Calculated properties

Y₂NiIr₃Ga₄ [No. 115] / r2SCAN meta-GGA (remark: metallic, and in good metals electrons carry most of the heat) / B/G: 4.23 / longitudinal wave velocity: 4.33 km/s / shear wave velocity: 1.83 km/s / average acoustic velocity: 2.07 km/s / Debye temperature T_D: 238 K / minimum lattice thermal conductivity κ_min: 0.66 W/mK
Zn₂VIO₇ [No. 7] / r2SCAN meta-GGA / B/G: 2.42 / longitudinal wave velocity: 4.99 km/s / shear wave velocity: 2.57 km/s / average acoustic velocity: 2.88 km/s / Debye temperature T_D: 365 K / minimum lattice thermal conductivity κ_min: 1.0 W/mK
Hf₂TiNbO [No. 123] / r2SCAN meta-GGA (remark: metallic, and in good metals electrons carry most of the heat) / B/G: 2.24 / longitudinal wave velocity: 5.01 km/s / shear wave velocity: 2.65 km/s / average acoustic velocity: 2.96 km/s / Debye temperature T_D: 347 K / minimum lattice thermal conductivity κ_min: 0.89 W/mK
Ir4Ga3Al [P4/mmm] / r2SCAN meta-GGA (remark: metallic, and in good metals electrons carry most of the heat) / B/G: 3.20 / longitudinal wave velocity: 4.81 km/s / shear wave velocity: 2.26 km/s / average acoustic velocity: 2.54 km/s / Debye temperature T_D: 316 K / minimum lattice thermal conductivity κ_min: 0.90 W/mK
quadruple perovskite SrCu₃Ru₄O₁₂ / r2SCAN meta-GGA / B/G: 2.31 / longitudinal wave velocity: 7.24 km/s / shear wave velocity: 3.80 km/s / average acoustic velocity: 4.25 km/s / Debye temperature T_D: 581 K / minimum lattice thermal conductivity κ_min: 1.7 W/mK
LuCr₄Al₈ [No. 139] / r2SCAN meta-GGA (remark: metallic, and in good metals electrons carry most of the heat) / B/G: 1.15 / longitudinal wave velocity: 6.67 km/s / shear wave velocity: 4.24 km/s / average acoustic velocity: 4.66 km/s / Debye temperature T_D: 551 K / minimum lattice thermal conductivity κ_min: 1.3 W/mK
Y₂CuZnAs₂O₂ [No. 115] / r2SCAN meta-GGA (remark: metallic, and in good metals electrons carry most of the heat) / B/G: 2.10 / longitudinal wave velocity: 4.82 km/s / shear wave velocity: 2.60 km/s / average acoustic velocity: 2.91 km/s / Debye temperature T_D: 338 K / minimum lattice thermal conductivity κ_min: 0.85 W/mK
Ba₈PdPt₃ [No. 166] / r2SCAN+rVV10 (remark: metallic, and in good metals electrons carry most of the heat) / B/G: 2.31 / longitudinal wave velocity: 2.05 km/s / shear wave velocity: 1.08 km/s / average acoustic velocity: 1.20 km/s / Debye temperature T_D: 101 K / minimum lattice thermal conductivity κ_min: 0.19 W/mK
BaZrGe₃O₉ [No. 188] / r2SCAN meta-GGA / B/G: 2.41 / longitudinal wave velocity: 5.77 km/s / shear wave velocity: 2.98 km/s / average acoustic velocity: 3.34 km/s / Debye temperature T_D: 397 K / minimum lattice thermal conductivity κ_min: 1.0 W/mK
Ac₂Sn₂O₇ [No. 227] / r2SCAN meta-GGA / B/G: 2.12 / longitudinal wave velocity: 5.70 km/s / shear wave velocity: 3.06 km/s / average acoustic velocity: 3.42 km/s / Debye temperature T_D: 414 K / minimum lattice thermal conductivity κ_min: 1.1 W/mK
Pr4Si2O7Se3 [I41/amd] / r2SCAN meta-GGA / B/G: 2.20 / longitudinal wave velocity: 5.48 km/s / shear wave velocity: 2.92 km/s / average acoustic velocity: 3.26 km/s / Debye temperature T_D: 377 K / minimum lattice thermal conductivity κ_min: 0.95 W/mK
Sr₃InAs₃ [No. 62] / r2SCAN+rVV10 / B/G: 1.61 / longitudinal wave velocity: 3.98 km/s / shear wave velocity: 2.32 km/s / average acoustic velocity: 2.57 km/s / Debye temperature T_D: 248 K / minimum lattice thermal conductivity κ_min: 0.51 W/mK
Ti₂Ni₉Pt [No. 123] / r2SCAN meta-GGA (remark: metallic, and in good metals electrons carry most of the heat) / B/G: 2.38 / longitudinal wave velocity: 5.86 km/s / shear wave velocity: 3.04 km/s / average acoustic velocity: 3.40 km/s / Debye temperature T_D: 448 K / minimum lattice thermal conductivity κ_min: 1.3 W/mK
Sc₄TiAs₅ [No. 87] / r2SCAN meta-GGA (remark: metallic, and in good metals electrons carry most of the heat) / B/G: 1.52 / longitudinal wave velocity: 6.02 km/s / shear wave velocity: 3.56 km/s / average acoustic velocity: 3.95 km/s / Debye temperature T_D: 435 K / minimum lattice thermal conductivity κ_min: 1.0 W/mK
CsAg(NO₃)₂ [No. 12] / r2SCAN meta-GGA / B/G: 3.34 / longitudinal wave velocity: 2.82 km/s / shear wave velocity: 1.30 km/s / average acoustic velocity: 1.47 km/s / Debye temperature T_D: 175 K / minimum lattice thermal conductivity κ_min: 0.48 W/mK
MgTe2O5 [Pbcn] / r2SCAN meta-GGA / B/G: 1.64 / longitudinal wave velocity: 4.81 km/s / shear wave velocity: 2.79 km/s / average acoustic velocity: 3.10 km/s / Debye temperature T_D: 377 K / minimum lattice thermal conductivity κ_min: 0.97 W/mK
Ta₄CoNi [No. 97] / r2SCAN meta-GGA (remark: metallic, and in good metals electrons carry most of the heat) / B/G: 2.97 / longitudinal wave velocity: 4.74 km/s / shear wave velocity: 2.28 km/s / average acoustic velocity: 2.57 km/s / Debye temperature T_D: 308 K / minimum lattice thermal conductivity κ_min: 0.84 W/mK
Sr₁₀FeRu₄O₂₀ [No. 87] / r2SCAN+U / B/G: 1.90 / longitudinal wave velocity: 6.46 km/s / shear wave velocity: 3.59 km/s / average acoustic velocity: 4.00 km/s / Debye temperature T_D: 497 K / minimum lattice thermal conductivity κ_min: 1.3 W/mK
Ag3B5O9 [P212121] / r2SCAN meta-GGA / B/G: 1.71 / longitudinal wave velocity: 5.39 km/s / shear wave velocity: 3.09 km/s / average acoustic velocity: 3.43 km/s / Debye temperature T_D: 470 K / minimum lattice thermal conductivity κ_min: 1.4 W/mK
h-BN [P63/mmc] / r2SCAN+rVV10 / B/G: 1.45 / longitudinal wave velocity: 10.9 km/s / shear wave velocity: 6.56 km/s / average acoustic velocity: 7.26 km/s / Debye temperature T_D: 1045 K / minimum lattice thermal conductivity κ_min: 3.1 W/mK; vs expt.: longitudinal speed of sound = 5.03 km/s (hexagonal), Debye temperature = 598 K (hexagonal (hBN), calorimetric, two-dimensional Debye model (T^2 law), fit to low-temperature data, low-temperature specific heat); BN (zincblende, F-43m): transverse speed of sound = 10780 m/s (orientational average, from measured elastic moduli)
ScCo₄Ru [No. 216] / r2SCAN meta-GGA (remark: metallic, and in good metals electrons carry most of the heat) / B/G: 2.69 / longitudinal wave velocity: 5.82 km/s / shear wave velocity: 2.90 km/s / average acoustic velocity: 3.25 km/s / Debye temperature T_D: 414 K / minimum lattice thermal conductivity κ_min: 1.2 W/mK
AgInZrSe₃ [No. 11] / r2SCAN+rVV10 / B/G: 2.14 / longitudinal wave velocity: 3.19 km/s / shear wave velocity: 1.71 km/s / average acoustic velocity: 1.91 km/s / Debye temperature T_D: 195 K / minimum lattice thermal conductivity κ_min: 0.43 W/mK
Mn₂Ga₂Ge [No. 12] / r2SCAN meta-GGA (remark: metallic, and in good metals electrons carry most of the heat) / B/G: 1.48 / longitudinal wave velocity: 4.44 km/s / shear wave velocity: 2.65 km/s / average acoustic velocity: 2.93 km/s / Debye temperature T_D: 348 K / minimum lattice thermal conductivity κ_min: 0.86 W/mK
Sc₃ZrC₂Se₂ [No. 156] / r2SCAN meta-GGA (remark: metallic, and in good metals electrons carry most of the heat) / B/G: 1.39 / longitudinal wave velocity: 7.08 km/s / shear wave velocity: 4.29 km/s / average acoustic velocity: 4.74 km/s / Debye temperature T_D: 556 K / minimum lattice thermal conductivity κ_min: 1.4 W/mK
Na₂MgCl₄ [No. 55] / r2SCAN meta-GGA / B/G: 2.03 / longitudinal wave velocity: 4.68 km/s / shear wave velocity: 2.55 km/s / average acoustic velocity: 2.85 km/s / Debye temperature T_D: 302 K / minimum lattice thermal conductivity κ_min: 0.69 W/mK
Ba2ScAu3Sb4 [P-4m2] / r2SCAN+rVV10 (remark: metallic, and in good metals electrons carry most of the heat) / B/G: 3.17 / longitudinal wave velocity: 3.28 km/s / shear wave velocity: 1.55 km/s / average acoustic velocity: 1.74 km/s / Debye temperature T_D: 172 K / minimum lattice thermal conductivity κ_min: 0.39 W/mK
KLi(NH2)2 [Pnma] / r2SCAN+rVV10 / B/G: 1.82 / longitudinal wave velocity: 5.21 km/s / shear wave velocity: 2.93 km/s / average acoustic velocity: 3.26 km/s / Debye temperature T_D: 460 K / minimum lattice thermal conductivity κ_min: 1.4 W/mK
C₇H₈N₂O₃S [No. 2] / r2SCAN+rVV10 / B/G: 2.25 / longitudinal wave velocity: 4.06 km/s / shear wave velocity: 2.15 km/s / average acoustic velocity: 2.40 km/s / Debye temperature T_D: 338 K / minimum lattice thermal conductivity κ_min: 1.0 W/mK
CaCePa₂O₈ [No. 119] / r2SCAN meta-GGA / B/G: 2.54 / longitudinal wave velocity: 6.05 km/s / shear wave velocity: 3.07 km/s / average acoustic velocity: 3.45 km/s / Debye temperature T_D: 436 K / minimum lattice thermal conductivity κ_min: 1.2 W/mK
Y₄Ge₃S₁₂ [No. 161] / r2SCAN meta-GGA / B/G: 3.52 / longitudinal wave velocity: 4.50 km/s / shear wave velocity: 2.04 km/s / average acoustic velocity: 2.30 km/s / Debye temperature T_D: 246 K / minimum lattice thermal conductivity κ_min: 0.61 W/mK
Tl2BaMo2O8 [R-3m] / r2SCAN meta-GGA / B/G: 5.26 / longitudinal wave velocity: 2.93 km/s / shear wave velocity: 1.14 km/s / average acoustic velocity: 1.29 km/s / Debye temperature T_D: 147 K / minimum lattice thermal conductivity κ_min: 0.42 W/mK
CaSiO₃ [No. 11] / r2SCAN meta-GGA / B/G: 2.31 / longitudinal wave velocity: 7.15 km/s / shear wave velocity: 3.75 km/s / average acoustic velocity: 4.19 km/s / Debye temperature T_D: 530 K / minimum lattice thermal conductivity κ_min: 1.5 W/mK; vs expt.: CaSiO3 (wollastonite, P-1): longitudinal speed of sound = 7.48 km/s, transverse speed of sound = 4.26 km/s, Debye temperature = 594 K (from elastic constants)